crystal  space group  system  functional  remark  result
ScTe  P-6m2  -  PET-OMAD-S (machine-learned potential)  without LO-TO splitting  highest phonon wavenumber at q = 0 (without LO–TO splitting) 226 1/cm
SnTi2N  R-3m  -  HSE06  -  lowest q = 0 optical phonon frequency ν_opt (minus sign if imaginary) 101.0 1/cm
cubic perovskite potassium magnesium trifluoride  -  -  PBEsol  -  CBM effective mass 0.51 m0
ordered Mg0.5Hg0.25Zn0.25Se  P3m1  -  PET-OMat-S (machine-learned potential)  -  formation energy -0.8 eV atom⁻¹
ordered Nb0.5Ta0.5Mo2  Cmmm  -  LDA  doubtful: it includes the strain energy of another functional's geometry  formation energy -0.1 eV atom⁻¹
Mg3ZnO4  R-3m  +1.6% uniaxial strain along [1-100]  rigid-ion Morse (force field)  -  E(ε) − E(0) 1.909 meV atom⁻¹; axial stress under uniaxial loading (tensile positive) 4.038 GPa
Al2GaBSb4  Pm  -  evGW0@r2SCAN  -  theoretical energy gap 0.9 eV
Ga2In2BAs5  I-4m2  [110] axis strained uniaxially by +4.5%  r²SCAN  without LO-TO splitting  highest phonon wavenumber at q = 0 (without LO–TO splitting) 526 1/cm
VHfN2  I41/amd  -  PBEsol  not the ground state  net spin moment 0.2 Bohr magnetons per atom
FeLaSi2  C2/m  -  PET-OMat-S (machine-learned potential)  -  mean atomic volume 18 Å³ per atom
AuRh  P4/mmm  -  LDA (VWN)  -  theoretical energy gap 0.0 eV
ordered AlP0.75As0.25  I-42m  [001] axis strained uniaxially by -1.2%  r²SCAN  -  E(ε) − E(0) 0.851 meV atom⁻¹; axial stress under uniaxial loading (tensile positive) -1.059 GPa
ordered K0.5Li0.5NbO3  R3  -  MACE-MPA-0+D3(BJ) (machine-learned potential)  -  Γ-point frequency of the computational cell's topmost phonon branch 880.0 1/cm
Au5Nb  Cmmm  [001] axis strained uniaxially by -0.8%  MACE-MPA-0 (machine-learned potential)  doubtful: it relaxed to a cell whose proportions differ from the given one's by over 8%  mean atomic volume 18 Å³ per atom
MgTe  Fm-3m  -  r²SCAN  -  Δn (ne − no) 0.000
Cd2CaRb2Te4  C2/m  -  HSE06  -  CBM effective mass 0.23 m0
ordered CdS0.75Te0.125Se0.125  Pm  -  Stillinger-Weber (force field)  -  modulus of rigidity (Hill average) 36.35 GPa; polycrystalline Young's modulus (Hill) 90.06 GPa; ν (Hill average) 0.239; polycrystalline P-wave velocity 4.539 km s⁻¹; polycrystalline transverse sound velocity 2.659 km s⁻¹; Debye temperature ΘD from the average sound velocity 295.5 K
Zn2TiSi  P4/mmm  -  vdW-DF2  -  formation energy -0.1 eV atom⁻¹
ordered Zn0.75Cd0.25Se0.25S0.5Te0.25  Cm  -  PBEsol  -  CBM effective mass 0.12 m0
Cs2TlCl3  Immm  +1.5% biaxial strain in the (001) plane  HSE06  -  lowest q = 0 optical phonon frequency ν_opt (minus sign if imaginary) -51.87 1/cm
Ta4Nb3  P6/mmm  -  PBEsol  -  density of states within about 0.2 eV of the Fermi energy 0.952 states/eV per atom
CaLa2InN  P4/mmm  -  PBEsol  -  formation energy -0.9 eV atom⁻¹
CdPb2I6  P-31m  under an applied pressure of 3 GPa  r2SCAN+rVV10  -  mean atomic volume 36 Å³ per atom
TiYC  P4/nmm  -  TM  -  mean atomic volume 17 Å³ per atom